Simulation summary

Within harmonic transition-state theory on optB88-vdW//rev-vdW-DF2, the reaction Cu(P(CH3)3)(acac)* → Cu(P(CH3)3)* + acac* on Al-terminated θ-CuAl2(001) precovered with 8.2 O per nm² (1.83 nm² cell, acac: acetylacetonate) (remark: the same calculation in rev-vdW-DF2 missed its lab check on clean surfaces' barriers; the layer has a lower arrangement that the search missed; the saddle has no imaginary mode on a rigid slab; the surface itself rearranges; counts from the reactant's rearranged layer; the search may have missed a lower arrangement of the layer; any barrier to entering the layer is left out; the saddle is mainly another motion than the bond's breaking) is found to have a log10 of the reaction probability per collision from the gas (300 °C, if the layer doesn't block it) of 0.0.
Within DFT-r2SCAN, a substitutional Be impurity at the Ga site in GaP (gallium phosphide) is found to have a distance from the Be atom to its nearest neighbour, P (charge -1) of 2.21 Å and a displacement of the Be atom from the lattice site (charge -1) of 0.04 Å.
A substitutional Br impurity at the N site in InN (indium nitride) was studied in DD-RSH-CAM (remark: a further charge may be stable; this method missed its lab check), where its highest stable charge equals 2 e and its lowest stable charge equals 0.00 e.
Within r²SCAN+rVV10, a Cl atom (in CH3AlCl; bonded to Al) of reacted AlMe2Cl (split into CH3AlCl2 (with Cl from the slab, on Cl) and CH3 (on Si)) on Si0.5Ge0.5(100)(2×1) surface with one chlorine atom bonded to each end of every dimer (surface coverage 0.82 nm⁻²) (remark: one random arrangement of the alloy; other products may be lower) is found to have a bond length Cl-Al of 2.12 Å and a height above the adsorbate-free surface's top heavy atom of 2.4 Å.
Within binary-encounter-Bethe (BEB) theory on G0W0 levels//ωB97X-D3(BJ), gaseous OsO2Cl2 (name: dichlorodioxoosmium) (remark: not checked against measurements) is found to have an electron-impact ionization rate coefficient (Maxwellian electrons, kT = 2 eV) of 2.2e-16 m³/s, an electron-impact ionization rate coefficient (Maxwellian electrons, kT = 3 eV) of 2.1e-15 m³/s, an electron-impact ionization rate coefficient (Maxwellian electrons, kT = 5 eV) of 1.6e-14 m³/s and an electron-impact ionization rate coefficient (Maxwellian electrons, kT = 10 eV) of 9e-14 m³/s.
Within HSE06-D3//r²SCAN+rVV10, O3 adsorption on the bare tetragonal-phase SrTiO3(001) slab, TiO2 termination (coverage 0.83 × 10¹⁴ cm⁻², molecular state) (remark: the program warned about an electronic state; the gap nearly closes, so it's sensitive to the cell and method; the real surface's reconstruction is left out) is found to have an adsorption energy (negative if bound) of -0.42 eV.
An O atom (bonded to 3 In and 2 Zn; 2.92 Å from the defect) at interstitial H (charge +1; as a hydroxyl; nearest metals In at 2.5 Å, Zn at 2.6 Å, In at 2.6 Å, Zn at 2.7 Å and Zn at 2.8 Å) in amorphous In-Ga-Zn oxide (In:Ga:Zn = 2:1:3) was studied in DFT-r2SCAN (remark: such values missed their lab check; a learned potential made the glass), where its quadrupole coupling C_Q of ¹⁷O equals -2.16 MHz and its field-gradient asymmetry η equals 0.89.
Within DFT-r2SCAN, cobalt substituted for ruthenium at the coincidence interface of RuAl(110) and oxygen-terminated alpha-quartz SiO2(0001) (1.26 nm² of interface per solute atom, surface cell ratio 10:6, relative rotation 0°, residual SiO2 strain 1.1% / -1%) (remark: this method missed its lab check; an idealized interface, with no sites tried inside the SiO2; the partner has distorted; the host has moments that may be an artifact; the interface was relaxed in a higher electronic state; the conductor would break within itself first; the fracture surfaces are metastable; the bare oxygen-rich face may have a lower form) is found to have a Rice-Wang change in the work of separation per solute atom (negative if embrittling) (solute on the RuAl fracture surface) of 0.63 eV and a change in the work of separation per area (solute on the RuAl fracture surface) of 0.08 J/m².
Within LC-ωPBE-D3(BJ)/SMD//B3LYP-D4, the aqueous oxidation of the Si-Si bond of SiH2-SiH2 in the ring SiH2(SiH2)5 (a cluster model of amorphous silicon) by H2O2 (3 further explicit waters, etchant at 1 mol/L, multistep oxidation) (remark: this method missed its lab check; in ωB97M-V/SMD it lies below a neighboring minimum, so is no barrier from that side) is found to have a Gibbs energy of the first transition state relative to the separated reactants (Si-O forms and 2 H transfers, 25 °C) of 109.1 kJ/mol.
Within rev-vdW-DF2//r²SCAN+rVV10, the etch step *Ru + *Br → RuBr(g) (the Ru is an adatom, and takes Br from the terrace) on RuAl(110) with 1.0 Br per nm² on its terrace (1.00 nm² cell) (remark: not checked against measurements; its electronic state is in doubt; r2SCAN+rVV10's magnetism here may be an artefact; the open-shell product is less sure) is found to have a reaction energy (to the separated products) of 5.53 eV and a desorption energy of the gaseous product of 5.70 eV.
Within r²SCAN on HSE06 geometries, a complex of a substitutional Mg impurity at the Al site and a substitutional Ga impurity at the Al site in α-alumina (R-3c) (charge +2, spin 3/2, about C1 symmetry, nucleus: O with 4 Al at 1.87 to 2.02 Å, 4.59 Å from the atom with the most spin) is found to have a quadrupole coupling eQVzz/h of ¹⁷O of -1.05 MHz and a net spin on the atom (in its Voronoi cell) of 0.147 electrons.
Within r²SCAN+rVV10, the reaction GeH2* → Ge* + H2(g) (elimination from an adsorbed fragment; the group's H leaves with one of its own H atoms) bridging neighbouring atoms of two dimers in one row (Ge and Ge) on otherwise hydrogen-terminated Ge(001) 2x1 surface (surface cell area 2.56 nm²) (remark: not checked against measurements) is found to have a reaction energy (to the separated products) of 0.56 eV, a reaction energy (to the adsorbed products, before desorption) of 0.54 eV and a desorption energy of the gaseous product of 0.02 eV.
Within DFT-HSE06, a complex of interstitial O and a substitutional Pt dopant in Si (silicon) (lowest formation energy configuration for each q) is found to have a change in formation energy at a hydrostatic volume change of -1.5% (charge +1, Fermi level at the valence band top) of 102 meV, a change in formation energy at a hydrostatic volume change of +1.5% (charge +1, Fermi level at the valence band top) of -98 meV and a change in formation energy at +1% strain under uniaxial stress along [110] in the most favourable orientation (charge +1, Fermi level at the valence band top) of -90 meV.
CH3OH on PF3-precovered Ru(0001) (2.9 PF3/nm²) (1.02 nm² surface supercell) was studied in r²SCAN+rVV10//rev-vdW-DF2 (remark: the same calculation in rev-vdW-DF2 missed its lab check on clean surfaces), where its adsorption energy (negative if bound) equals -1.08 eV and its change in adsorption energy from the clean surface (positive if weaker) equals -0.16 eV.
Within binary-encounter-Bethe (BEB) theory on Hartree-Fock orbitals with an ωB97M-V threshold, gaseous ZnCl2(SMe2) (name: dichloro(dimethyl sulfide)zinc) (remark: this method missed its lab check) is found to have a peak total electron-impact ionization cross section of 17.6 Å².
Within r²SCAN on r²SCAN+rVV10 geometries, one H2 molecule in HfAl2O5 glass (at one cell's bottleneck, in a ring of 4 Al, 2 Hf and 6 O atoms, centred 1.5 Å from the nearest atom of the undisturbed glass, closest contact H to O 2.08 Å) (remark: not checked against measurements; a learned potential made the glass; for the intact gas, which may also react with the glass) is found to have a barrier to permeation (highest point of the easiest path through the glass, relative to the free gas) of 1.52 eV and a barrier to diffusion (highest point of the easiest path through the glass, relative to the lowest site) of 0.85 eV.
Within HSE06 on r²SCAN geometries, an O atom (bonded to 1 In, 2 Ga and 1 Zn at 1.90 to 2.39 Å) in a-InGaZnO (In:Ga:Zn = 1:4:1) (defect-free, melt-quenched sample 8) (remark: such values missed their lab check; a learned potential made the glass) is found to have a quadrupole coupling C_Q of ¹⁷O of -3.90 MHz.
Within rev-vdW-DF2//r²SCAN+rVV10, the reaction HF(g) → F(surface) + 1/2 H2(g) on F-adsorbed HfN(100) (θ = 19.6 F/nm², initially adsorbate-free surface) (surface unit cell of 0.81 nm²) (remark: not checked against measurements; a rebuilt layer, which a real surface needn't reach; the slab may be too thin) is found to have a mean reaction energy (from zero up to this coverage) of -1.78 eV.
Within rev-vdW-DF2, the reaction HCOOH* → HCOO* + H* on Ir(211) precovered with 1.6 hfac per nm² (1.82 nm² cell, hfac: hexafluoroacetylacetonate) (remark: this method missed its lab check on clean surfaces' barriers; any barrier to entering the layer is left out) is found to have an energy of the transition state relative to the gas-phase reactant of -1.06 eV.
Within HSE06 on r²SCAN+rVV10 geometries, layered hexagonal (held flat) Al0.75Sc0.25N with Mg on 8.33% of the cation sites and Ti on 8.33% of the cation sites (stress-free, one quasi-random Al28Sc12Ti4Mg4N48 cell) (remark: not checked against measurements) is found to have an energy relative to the wurtzite phase of 44.5 meV per formula unit.
Bi2 cluster on Al(111) (most stable cluster geometry obtained, surface reaction not included) was studied in RPBE (remark: the same calculation in r2SCAN+rVV10 missed its lab check), where its binding energy per atom against isolated adatoms (positive if bound) equals -0.11 eV, its energy to detach one atom as an isolated adatom equals -0.23 eV and its binding energy per atom against free atoms (positive if bound) equals 2.41 eV.
Within r²SCAN on HSE06 geometries, a complex of a substitutional Ta impurity at the Zr site and a substitutional Ca impurity at the Zr site in m-zirconia (charge -2, spin 1/2, about C1 symmetry, nucleus: Zr with 7 O at 1.98 to 2.34 Å, 3.9 Å from the atom with the most spin) (remark: hardly checked against measurements for such a metal; the isotropic part lacks core polarization; in a test radical the isotropic part was over 25% off the all-electron value) is found to have an axial ⁹¹Zr hyperfine coupling b (A∥ = a + 2b) of 1.50 MHz.
one Cs atom on free-standing monolayer 1H-MoSe2 with one Mo vacancy was studied in HSE06+rVV10 on r²SCAN+rVV10 geometries (remark: not checked against measurements; assumes that the spin changes freely), where its barrier to pass through the sheet from where it lands equals 4.28 eV.
Within HSE06 + one-dimensional multiphonon theory, Mo on Cd's site in zinc-blende CdTe (F-43m) (net spin 3 μB at charge +1 and 4 μB at charge 0) (remark: from an extrapolated curve; such values missed their lab check badly, and real capture can be far faster) is found to have a direct multiphonon capture cross-section at 300 K (hole capture at charge 0) of 1.6e-18 cm², a direct multiphonon capture cross-section at 150 K (hole capture at charge 0) of 1.2e-21 cm², a direct multiphonon capture cross-section at 450 K (hole capture at charge 0) of 2.5e-17 cm², a direct multiphonon capture coefficient at 300 K (hole capture at charge 0) of 2.1e-11 cm³/s and an activation energy of the capture cross-section near 300 K (hole capture at charge 0) of 0.21 eV.
Within optB86b-vdW on r²SCAN geometries, K diffusing by the vacancy mechanism in hexagonal MoC (molybdenum monocarbide) (P-6m2) (Mo sublattice, paired with V_Mo, rich limits at the elemental references or the onset of spontaneous vacancy formation, other compounds not considered) (remark: the same calculation in r2SCAN missed its lab check; diffusion in real samples may be far faster) is found to have an activation energy of diffusion with equilibrium vacancies (Mo-rich) of 7.58 eV and an activation energy of diffusion with equilibrium vacancies (C-rich) of 7.13 eV.
C-doped AlAs (F-43m, 3.4×10²⁰ cm⁻³, 1.56% of Al sites substituted) (without spin-orbit coupling, periodic arrangement of neutral dopant atoms, undoped bulk r2SCAN cell dimensions) was studied in LAK on r²SCAN geometries (remark: not checked against measurements), where its band velocity relative to the undoped band's (corrected for the array's band folding, conduction band, at the level that one electron per dopant would reach) equals 0.82, its spectral weight kept by the unfolded band (conduction band, at the level that one electron per dopant would reach) equals 76 %, its share of the band on C (conduction band, at the level that one electron per dopant would reach) equals 9.2 % and its share of the band on the replaced atom before doping (conduction band, at the level that one electron per dopant would reach) equals 0.9 %.
An O atom (of a hydroxyl; neighbours Ga at 1.83 Å (which has 4 O), In at 2.16 Å (6 O), In at 2.26 Å (7 O); H at 1.110 Å; 1.11 Å from the defect) at interstitial H (charge +1; as a hydroxyl; nearest metals Ga at 2.4 Å, Ga at 2.5 Å, In at 2.6 Å, In at 2.6 Å and In at 2.7 Å) in amorphous InGaO_x (In/Ga = 1/1) (1 eV broadening, energies calibrated against the measured ZnO peak) was studied in LAK with a full core hole on r²SCAN geometries (remark: not checked against measurements; a learned potential made the glass), where its peak cross-section of the O K-edge absorption (1st of 2 peaks) equals 1.00 Mb and its peak cross-section of the O K-edge absorption (2nd of 2 peaks) equals 1.35 Mb.
Interstitial Mg in stibnite antimony trisulfide (using elemental reference phases for the atomic chemical potentials) was studied in DFT-HSE06 (remark: a lower state may be missing; not checked against measurements), where its formation energy with Fermi level in mid gap equals -1.64 eV, its most stable charge with Fermi level in mid gap equals 2 e, its formation energy with Fermi level at valence band top (charge +2) equals -3.48 eV and its formation energy with Fermi level at valence band top (charge 0) equals -0.82 eV.
Within r²SCAN-D4/SMD//B3LYP-D4, acid attack by aqueous H3O⁺ on the silicon nitride model cluster SiF3-N(SiH3)2 with hydrolysis of its Si–N bond (2 additional explicit H₂O, etchant at 1 mol L⁻¹, associative reaction path) (remark: this method missed its lab check) is found to have a Gibbs energy of the reactant complex relative to the separated reactants (25 °C) of 34.8 kJ/mol, a Gibbs energy of the first transition state relative to the separated reactants (Si-O forms, 25 °C) of 64.7 kJ/mol, a Gibbs energy of the first intermediate relative to the separated reactants (adduct, 25 °C) of 62.2 kJ/mol, a Gibbs energy of the second transition state relative to the separated reactants (H transfer, 25 °C) of 68.7 kJ/mol, a Gibbs energy of the second intermediate relative to the separated reactants (adduct, 25 °C) of 37.6 kJ/mol and a Gibbs energy of the third intermediate relative to the separated reactants (adduct, 25 °C) of 32.2 kJ/mol.
Within HSE06 on r²SCAN geometries, an O atom (bonded to 1 In and 3 Zn at 2.03 to 2.17 Å) in amorphous InZnO_x (In/Zn = 1/2) (defect-free, melt-quenched sample 5) (remark: such values missed their lab check; a learned potential made the glass; the sign means little, as η is near 1) is found to have a quadrupole coupling C_Q of ¹⁷O of 3.42 MHz.
A complex of interstitial Li and a substitutional Y impurity at the Hf site in monoclinic hafnium oxide (P21/c) (net charge 0 e) was studied in DFT-r2SCAN, where its Bader charge of O (one atom 0.4 Å from the defect's centre) equals -1.40 e, its Bader charge of Hf (one atom 2.0 Å from the defect's centre) equals 2.60 e, its Bader charge of Hf (one atom 2.3 Å from the defect's centre) equals 2.63 e, its Bader charge of O (one atom 2.5 Å from the defect's centre) equals -1.36 e, its Bader charge of O (one atom 2.6 Å from the defect's centre) equals -1.33 e and its Bader charge of O (one atom 2.8 Å from the defect's centre) equals -1.35 e.
Within HSE06 on r²SCAN geometries, an O atom (bonded to 2 Ga and 1 Zn at 1.78 to 1.95 Å) in amorphous GaZnO_x (Ga/Zn = 2/1) (defect-free, melt-quenched sample 6) (remark: such values missed their lab check; a learned potential made the glass) is found to have a quadrupole coupling C_Q of ¹⁷O of 4.94 MHz.